First-principles data

vapor-phase elimination of atomic I from SiFCl2I to give SiFCl2 by ωB97M-V//ωB97X-D3(BJ) (remark: not checked against measurements) -> bond dissociation energy at 0 K 3.18 eV
vapor-phase elimination of atomic S from IrS3 to give IrS2 by r²SCAN-D4//ωB97X-D3(BJ) (remark: not checked against measurements) -> bond dissociation energy at 0 K 4.21 eV
vapor-phase elimination of atomic Cl from BiCl2 to give BiCl by ωB97M-V//ωB97X-D3(BJ) (remark: not checked against measurements) -> bond dissociation energy at 0 K 2.76 eV
reaction HfCl(g) → Hf(g) + Cl(g) by ωB97M-V//ωB97X-D3(BJ) (remark: not checked against measurements; an atom's spin-orbit lowering may be too small) -> bond dissociation energy at 0 K 5.08 eV
gas-phase dissociation RhCp(C2Me2) → Rh(C2Me2) + Cp, C2Me2: 2-butyne by B2GP-PLYP-D3(BJ)//ωB97X-D3(BJ) (remark: not checked against measurements) -> bond dissociation energy at 0 K 4.11 eV
vapor-phase elimination of atomic H from MoHCl3 to give MoCl3 by ωB97M-V//ωB97X-D3(BJ) (remark: not checked against measurements) -> bond dissociation energy at 0 K 2.36 eV
gas-phase dissociation EtNH2 → C2H5 + NH2, parent molecule: ethylamine by B2GP-PLYP-D3(BJ)//ωB97X-D3(BJ) (remark: not checked against measurements) -> bond dissociation energy at 0 K 3.48 eV
bond scission in a free As(CF3) molecule yielding As and CF3 by r²SCAN-D4//ωB97X-D3(BJ) (remark: not checked against measurements) -> bond dissociation energy at 0 K 2.28 eV
gas-phase dissociation c-C4HF7 → C4HF6 (SMILES F[C]1C(F)C(F)(F)C1(F)F) + F, parent molecule: heptafluorocyclobutane by ωB97M-V//ωB97X-D3(BJ) (remark: not checked against measurements) -> bond dissociation energy at 0 K 4.93 eV
the gas-phase dissociation Ir(hfac)(cod) → Ir(hfac) + cod, cod: 1,5-cyclooctadiene, hfac: hexafluoroacetylacetonato by PBE0-D3(BJ)//ωB97X-D3(BJ) (remark: not checked against measurements) -> bond dissociation energy at 0 K 5.24 eV
vapor-phase elimination of atomic H from MoH(CO)5 to give Mo(CO)5 by r²SCAN-D4//ωB97X-D3(BJ) (remark: not checked against measurements) -> bond dissociation energy at 0 K 1.50 eV
the gas-phase dissociation SiCl2(SMe2) → SiCl(SMe2) + Cl by ωB97M-V//ωB97X-D3(BJ) (remark: not checked against measurements) -> bond dissociation energy at 0 K 4.39 eV
gas-phase dissociation Ti(allyl)Cl3 → TiCl3 + allyl by ωB97M-V//ωB97X-D3(BJ) (remark: not checked against measurements) -> bond dissociation energy at 0 K 1.64 eV
the gas-phase dissociation InMe2(AsH3) → InMe2 + AsH3 by r²SCAN-D4//ωB97X-D3(BJ) (remark: not checked against measurements) -> bond dissociation energy at 0 K 0.20 eV
the gas-phase dissociation In(C5Me5)Me → InMe + C5Me5 by r²SCAN-D4//ωB97X-D3(BJ) (remark: not checked against measurements) -> bond dissociation energy at 0 K 1.00 eV
the gas-phase dissociation Hf(NH2)(NMe2)3 → Hf(NMe2)3 + NH2 by ωB97M-V//ωB97X-D3(BJ) (remark: not checked against measurements) -> bond dissociation energy at 0 K 4.68 eV
the gas-phase dissociation SiF → Si + F by B2GP-PLYP-D3(BJ)//ωB97X-D3(BJ) (remark: not checked against measurements) -> bond dissociation energy at 0 K 6.04 eV
unimolecular gas-phase decomposition of C2HF5 to CF3 + CHF2, parent molecule: pentafluoroethane by CCSD(T)//ωB97X-D3(BJ) (remark: not checked against measurements) -> bond dissociation energy at 0 K 4.12 eV
gas-phase dissociation Ti(NH2)(NMe2) → Ti(NMe2) + NH2 by PBE0-D3(BJ)//ωB97X-D3(BJ) (remark: not checked against measurements; a structure keeps a stray imaginary mode; a ground state's spin is unsure) -> bond dissociation energy at 0 K 3.97 eV
unimolecular gas-phase decomposition of Mo(C4H6)(CO) to Mo(C4H6) + CO, ligand: butadiene by ωB97M-V//ωB97X-D3(BJ) (remark: not checked against measurements; a ground state's spin is unsure) -> bond dissociation energy at 0 K 1.95 eV
the gas-phase dissociation ZrOCl2 → ZrOCl + Cl by ωB97M-V//ωB97X-D3(BJ) (remark: not checked against measurements) -> bond dissociation energy at 0 K 5.13 eV
gas-phase dissociation RhH(chd) → RhH + chd, chd: 1,3-cyclohexadiene by B2GP-PLYP-D3(BJ)//ωB97X-D3(BJ) (remark: not checked against measurements) -> bond dissociation energy at 0 K 2.48 eV
gas-phase dissociation GeHMe2Cl → GeHMeCl + CH3 by CCSD(T)//ωB97X-D3(BJ) (remark: not checked against measurements) -> bond dissociation energy at 0 K 3.45 eV
gas-phase dissociation SiH2(py) → SiH(py) + H, py: pyridine by B2GP-PLYP-D3(BJ)//ωB97X-D3(BJ) (remark: not checked against measurements) -> bond dissociation energy at 0 K 3.07 eV